[PBE0-D3(BJ)//ωB97X-D3(BJ)] gaseous [LiI]2, name: lithium iodide dimer (remark: not checked against measurements): vertical ionization potential = 8.82 eV, adiabatic ionization energy (rearranged cation) = 8.22 eV, electron affinity at the fixed neutral geometry = 0.30 eV, adiabatic electron affinity (rearranged anion) = 0.45 eV, vertical detachment energy of the rearranged anion = 1.62 eV
[B2GP-PLYP-D3(BJ)//ωB97X-D3(BJ)] gaseous SiH2F(NsBu2), name: (di-sec-butylamino)fluorosilane (remark: not checked against measurements): vertical ionization potential = 8.44 eV, adiabatic ionization potential = 7.94 eV
[PBE0-D3(BJ)//ωB97X-D3(BJ)] gaseous As(OH)2, name: dihydroxoarsenic (remark: not checked against measurements): vertical ionization potential = 7.88 eV, adiabatic ionization potential = 7.56 eV, electron affinity at the fixed neutral geometry = 0.17 eV, adiabatic electron affinity E_ea = 0.70 eV, VDE of the anion = 0.94 eV
[CCSD(T)//ωB97X-D3(BJ)] gaseous Sn(OH)(OiPr), name: hydroxo(isopropoxo)tin (remark: not checked against measurements): vertical ionization potential = 9.52 eV, adiabatic ionization potential = 8.97 eV, electron affinity at the fixed neutral geometry = 0.40 eV, adiabatic electron affinity E_ea = 0.62 eV, VDE of the anion = 0.99 eV
[ωB97M-V//ωB97X-D3(BJ)] gaseous GeH3(NEtMe), name: (ethylmethylamino)germane (remark: not checked against measurements): vertical ionization potential = 8.25 eV, adiabatic ionization potential = 7.61 eV
[ωB97M-V//ωB97X-D3(BJ)] gaseous RuF2(CO), name: carbonyldifluororuthenium (remark: not checked against measurements): vertical ionization potential = 9.93 eV, adiabatic ionization potential = 9.31 eV, electron affinity at the fixed neutral geometry = 2.49 eV, adiabatic electron affinity E_ea = 2.68 eV, VDE of the anion = 2.95 eV
[B2GP-PLYP-D3(BJ)//ωB97X-D3(BJ)] gaseous As(OEt)3, name: triethoxyarsine (remark: not checked against measurements): vertical ionization potential = 9.44 eV, adiabatic ionization potential = 8.63 eV
[B2GP-PLYP-D3(BJ)//ωB97X-D3(BJ)] gaseous AcOMe, name: methyl acetate: vertical ionization potential = 10.54 eV, adiabatic ionization potential = 10.13 eV
[B2GP-PLYP-D3(BJ)//ωB97X-D3(BJ)] gaseous WF3(OH), name: trifluoro(hydroxo)tungsten (remark: not checked against measurements): vertical ionization potential = 9.06 eV, adiabatic ionization potential = 8.26 eV, electron affinity at the fixed neutral geometry = 0.80 eV, adiabatic electron affinity E_ea = 1.50 eV, VDE of the anion = 2.08 eV
[ωB97M-V//ωB97X-D3(BJ)] gaseous RhCp(NMe3), name: (cyclopentadienyl)(trimethylamine)rhodium (remark: not checked against measurements): vertical ionization potential = 5.77 eV, adiabatic ionization potential = 5.50 eV
[PBE0-D3(BJ)//ωB97X-D3(BJ)] gaseous Sn(SH)3, name: tris(sulfanyl)tin (remark: not checked against measurements): vertical ionization potential = 8.02 eV, adiabatic ionization potential = 7.22 eV, electron affinity at the fixed neutral geometry = 2.30 eV, adiabatic electron affinity E_ea = 3.04 eV, VDE of the anion = 3.50 eV
[ωB97M-V//ωB97X-D3(BJ)] gaseous BMe2(NEt2), name: (diethylamino)dimethylborane: vertical ionization potential = 8.72 eV
[ωB97M-V//ωB97X-D3(BJ)] gaseous SbH2, name: antimony dihydride (remark: not checked against measurements): vertical ionization potential = 8.63 eV, adiabatic ionization potential = 8.63 eV, electron affinity at the fixed neutral geometry = 1.29 eV, adiabatic electron affinity E_ea = 1.32 eV, VDE of the anion = 1.30 eV
[PBE0-D3(BJ)//ωB97X-D3(BJ)] gaseous CH2NMe2, name: dimethylaminomethyl radical (remark: not checked against measurements): vertical ionization potential = 6.41 eV
[PBE0-D3(BJ)//ωB97X-D3(BJ)] gaseous MoMe(CO), name: carbonyl(methyl)molybdenum (remark: not checked against measurements): vertical ionization potential = 7.72 eV, adiabatic ionization potential = 6.89 eV
[B2GP-PLYP-D3(BJ)//ωB97X-D3(BJ)] gaseous SnCl3(O2CH), name: trichloro(formato)tin (remark: not checked against measurements): vertical ionization potential = 11.70 eV, adiabatic ionization energy (rearranged cation) = 10.62 eV, electron affinity at the fixed neutral geometry = 1.04 eV, adiabatic electron affinity E_ea = 2.43 eV, VDE of the anion = 3.79 eV
[ωB97M-V//ωB97X-D3(BJ)] gaseous Ti(iPr)Cl3, name: trichloro(isopropyl)titanium (remark: not checked against measurements): vertical ionization potential = 9.64 eV, adiabatic ionization potential = 8.87 eV, electron affinity at the fixed neutral geometry = 1.82 eV, adiabatic electron affinity E_ea = 2.37 eV, VDE of the anion = 2.76 eV
[CCSD(T)//ωB97X-D3(BJ)] gaseous Mo(CO)2(NO), name: dicarbonyl(nitrosyl)molybdenum (remark: not checked against measurements; spin-contaminated): vertical ionization potential = 6.96 eV, adiabatic ionization potential = 6.62 eV, adiabatic electron affinity E_ea = 1.93 eV, VDE of the anion = 2.35 eV
[B2GP-PLYP-D3(BJ)//ωB97X-D3(BJ)] gaseous PtS, name: platinum monosulfide (remark: not checked against measurements): vertical ionization potential = 9.40 eV, adiabatic ionization potential = 9.42 eV
[B2GP-PLYP-D3(BJ)//ωB97X-D3(BJ)] gaseous GeF4(thf), name: tetrafluoro(tetrahydrofuran)germanium (remark: not checked against measurements): vertical ionization potential = 11.44 eV, adiabatic ionization energy (cation is a weakly bound complex of fragments) = 9.74 eV, AEA (anion consists of loosely bound fragments) = 1.10 eV, vertical electron detachment energy of the weakly bound anionic fragment complex = 3.97 eV
[r2SCAN-D4//ωB97X-D3(BJ)] gaseous GaMeCl2, name: dichloro(methyl)gallium (remark: this method's mean absolute error is over its lab check's limit): vertical ionization potential = 10.55 eV
[r2SCAN-D4//ωB97X-D3(BJ)] gaseous RuO2F2, name: difluorodioxoruthenium (remark: not checked against measurements): vertical ionization potential = 10.66 eV, adiabatic ionization potential = 10.48 eV, electron affinity at the fixed neutral geometry = 2.53 eV, adiabatic electron affinity E_ea = 3.20 eV, VDE of the anion = 3.28 eV
[ωB97M-V//ωB97X-D3(BJ)] gaseous GaMe2(acac), name: (acetylacetonato)dimethylgallium (remark: not checked against measurements): vertical ionization potential = 8.57 eV, adiabatic ionization potential = 8.19 eV, adiabatic electron affinity E_ea = 0.34 eV, VDE of the anion = 0.70 eV
[ωB97M-V//ωB97X-D3(BJ)] gaseous IrF2(OH), name: difluoro(hydroxo)iridium (remark: not checked against measurements): vertical ionization potential = 10.53 eV, adiabatic ionization potential = 9.88 eV, electron affinity at the fixed neutral geometry = 2.14 eV, adiabatic electron affinity E_ea = 2.65 eV, VDE of the anion = 3.04 eV